| compound | symmetry | case | measured | theory | remark | result |
|---|---|---|---|---|---|---|
| cubic FeNiO2 | Fd-3m | - | - | DFT (r2SCAN) | not the ground state | density of states within about 0.4 eV of the Fermi level 0.587 states/eV per atom; spin polarisation near the Fermi level -99.96 %; largest spin moment on one atom 3.700 μB |
| hexagonal Nb5N6 | P6_3/mcm | ε_biax = -1% in the (11-20) plane | - | DFT (PBE) | doubtful | density of states within about 0.4 eV of the Fermi level 0.281 states/eV per atom |
| 1T-iron diiodide | - | - | ordered moment = 3.7 μB (CdI2 type, for Fe) | DFT (r2SCAN) | - | density of states within about 0.4 eV of the Fermi level 0.745 states/eV per atom; largest spin moment on one atom 3.417 μB |
| Al12PbSn | P4/mmm | at 6 GPa | - | DFT (LDA) | doubtful | density of states within about 0.4 eV of the Fermi level 0.578 states/eV per atom |
| monoclinic Ti2AlN3 | C2/m | - | - | DFT (r2SCAN) | - | density of states within about 0.4 eV of the Fermi level 0.250 states/eV per atom |
| tetragonal Se3MoO12 | P4mm | - | - | DFT (PBEsol) | - | density of states within about 0.4 eV of the Fermi level 0.234 states/eV per atom |
| cubic tin ditelluride | Fd-3m | - | - | DFT (LDA) | - | density of states within about 0.4 eV of the Fermi level 0.668 states/eV per atom |
| tetragonal Sb2Sr2CaFe2O8 | I4/mmm | - | - | r²SCAN+rVV10 | doubtful: the average over energy may be far from the value at the Fermi level itself, and can even change the other way | density of states within about 0.4 eV of the Fermi level 0.268 states/eV per atom; spin polarisation near the Fermi level -42.11 % |
| TaIr3O8 | Cmmm | - | - | DFT (PBEsol) | - | density of states within about 0.4 eV of the Fermi level 0.345 states/eV per atom |
| Sr2FeO3Cl | P4/nmm | spins alternating (100) planes | - | DFT (r2SCAN) | doubtful | density of states within about 0.4 eV of the Fermi level 0.109 states/eV per atom |
| orthorhombic Ag11CuSn4 | Fmm2 | ε_biax = +3% in the (010) plane | - | DFT (PBE) | - | density of states within about 0.4 eV of the Fermi level 0.276 states/eV per atom; energy relative to the unstrained cell 12.03 meV/atom; mean in-plane stress, positive in tension 3.202 GPa |
| Zr2Nb4C3N3 | P3m1 | +2.4% biaxial strain in the (10-10) plane, other dimensions held | - | DFT (PBEsol) | - | density of states within about 0.4 eV of the Fermi level 0.326 states/eV per atom |
| NbMo2HfS8 | P-6m2 | - | - | vdW-DF-cx | - | density of states within about 0.4 eV of the Fermi level 0.288 states/eV per atom |